At the MACE-MPA-0 (machine-learned potential) level, Pd2In3 [P-3m1, #164] (under uniaxial strain of +1.2% in the [0001] direction) shows an energy relative to the unstrained structure of 1.127 meV atom⁻¹ and a stress along the uniaxial loading direction (positive for tension) of 1.417 GPa.
According to PET-OMat-S (machine-learned potential), CsRbBi2S4 [C2, #5] (+3.6% [100]/[010] shear strain) has an energy relative to the unstrained structure of 0.807 meV atom⁻¹ and a shear stress σs of 0.183 GPa.
According to r2SCAN+D4, Mg2PN3 [Cmc21, #36] ((100) biaxial strain, ε = +2%) has an energy relative to the unstrained structure of 8.007 meV atom⁻¹ and an average in-plane stress (tensile positive) of 5.951 GPa.
At the PBEsol level, InGaPAs [Pmm2, #25] (under uniaxial strain of -2.4% in the [001] direction) shows an energy relative to the unstrained structure of 2.962 meV atom⁻¹ and a stress along the uniaxial loading direction (positive for tension) of -1.530 GPa.